DFT results

| crystal | symmetry | case | functional | result |
|---|---|---|---|---|
| chalcopyrite SnMgAs$_2$ | - | - | WC | bulk modulus B$_0$ 51 GPa |
| Zr$_3$HfO$_8$ | Amm2 | biaxially strained by -2% in the (001) plane | HSE06@PBE | computed direct gap E$_g$,dir 6.408 eV |